Ti2InN (space group P63/mmc) by DFT-r2SCAN => average interband ε2 from 800 to 2500 nm 29.1, average C_abs/V of a small sphere in water (λ = 700–1350 nm) 4.8 μm² per μm³, average C_abs/V of a small sphere in water (λ = 400–700 nm) 14.9 μm² per μm³